Calculated properties

At the G0W0@ωB97X-D3(BJ)//ωB97X-D3(BJ) level, gaseous SeH(vinyl) (name: hydrido(vinyl)selenium) (remark: not checked against measurements) shows a binding energy of occupied level 8 (counted from the highest, with levels of like energy grouped) of 22.3 eV and a binding energy of occupied level 9 (counted from the highest, with levels of like energy grouped) of 25.1 eV.

According to PBEsol on r2SCAN geometries, a recoiling Se atom in WSe₂ (2H polytype, coordinated by 3 W, 150-atom supercell, T = 0 K, r2SCAN+rVV10 lattice parameters, recoil direction about 3° from [0001̄] and 128° from the direction to a bonded neighbor, impact parameter 0.2 Å with the W atom 4.9 Å ahead, single trajectory at a recoil energy of 46.9 eV) (remark: not checked against measurements) has a potential energy over the perfect crystal's (at the trajectory's highest frame) of 31.72 eV.

At the r²SCAN level, Ru (Fm3̄m, No. 225) (compressive loading in the [111] direction, uniaxial stress state) (remark: past the first instability in r2SCAN) shows a distance between the Ru-Ru neighbours that the load stretches most (at 16% compressive strain) of 2.880 Å.

At the RPBE level, lateral F diffusion within the coincidence-lattice interface of Ir(111) on N-terminated TiN(111) (16:13 lattice match, 13.9° rotation, strains of 0.8% and 0.8% in TiN) (remark: the same calculation in r2SCAN missed its lab check; an idealized interface) shows a migration barrier of the interstitial F (along [-101]) of 1.64 eV and a migration barrier of the interstitial F (along [1-21]) of 1.64 eV.

At the DD-PBE0 on HSE06 geometries level, a Sr_Hf center in baddeleyite-type HfO₂ (charge -1, spin 1/2, about C1 symmetry, nucleus: Sr with 7 O at 2.28 to 2.48 Å, part of the defect, 2.38 Å from the atom with the most spin) (remark: this charge is never the stable one) shows a quadrupole coupling eQVzz/h of ⁸⁷Sr of 78.2 MHz and a net spin on the atom (in its Voronoi cell) of 0.018 electrons.

According to PBEsol + Landauer transport, oxygen at a Σ5 coincidence-site-lattice symmetric tilt boundary in fcc Al, (210) plane and [001] tilt axis (interstitial, 5.61 solute atoms/nm²) (remark: the same calculation in r2SCAN missed its lab check on pure metals' clean boundaries; the solute changed the boundary's structure; may not be converged) has a specific resistance added to the clean boundary's of 0.311 fΩ m², a specific resistance of 0.697 fΩ m², a mean electron reflection probability of 51.0 % and a Landauer conductance per area of 0.7316 ×10¹⁵ S/m².

According to optB86b-vdW on r2SCAN geometries, a Ta_Ti center in RuTi (Pm3̄m, No. 221) (remark: not checked against measurements) has a solution energy (against bulk Ta and bulk Ti) of 0.66 eV.

At the r²SCAN level, H_O in a-InSnO (In:Sn = 5:1) (q = +1, d(H–In) = 1.88 Å, d(H–Sn) = 1.98 Å, d_min(H···O) = 2.46 Å) (remark: a learned potential made the glass; this method's wavenumbers just missed their lab check) shows a highest harmonic wavenumber of H of 1406 cm-1 and a Bader charge of H of -0.48 e.

According to rev-vdW-DF2//r2SCAN+rVV10, CH₄ adsorbed on the clean β-Si₃N₄(101̄0) surface (molecular adsorbate, areal density 0.76 nm⁻²) (remark: not checked against measurements) has an adsorption energy (negative if bound) of -0.22 eV.

At the r2SCAN+rVV10 level, an N atom (in C6H18N3Zr; bonded to 2 C and Zr, and to Ga of the surface) of the adsorbed product of the step O-H* + Zr(NMe2)4 → O-Zr(NMe2)3* + HNMe2 on hydroxylated β-Ga₂O₃(010) surface with 5.8 terminal and 5.8 bridging OH groups per nm² (adsorbed at a surface density of 0.73 × 10¹⁴ per cm²) (remark: the product may have lower forms) shows a shortest bond length N-C of 1.46 Å, a longest bond length N-C of 1.47 Å, a bond length N-Zr of 2.39 Å, a bond length N-Ga (to the surface) of 2.04 Å and a height above the adsorbate-free surface's top heavy atom of 0.3 Å.

According to PBEsol ΔSCF on r2SCAN+rVV10 geometries, a Si atom (in Cl5Si2; bonded to 3 Cl and Si) of the adsorbed product of the step Si-H* + Si2Cl6 → Si-Si(SiCl3)Cl2* + HCl (SiCl3 = trichlorosilyl) on Si0.5Ge0.5(100)-(2×1), with one H on each dimer atom (coverage 0.82 per nm²) (remark: not checked against measurements; one random arrangement of the alloy; the product may have lower forms) has a core-level Si 2p3/2 binding-energy shift (relative to Si bonded to 3 Cl and Si in gaseous Si2Cl6) of -1.81 eV.

At the BEEF-vdW on rescaled rev-vdW-DF2 geometries level, subsurface interstitial N under the Si-terminated C49-TiSi2(021) surface (axes a < c < b, 1.2 N atoms/nm², most stable site up to 2.37 Å deep) (remark: the same calculation in rev-vdW-DF2 missed its lab check on pure metals; the real surface would probably be partly covered by its own adatoms) shows an absorption energy (N taken from gaseous NH3 minus 3/2 H2, negative if exothermic) of 1.42 eV and an energy relative to N on the surface of 1.73 eV.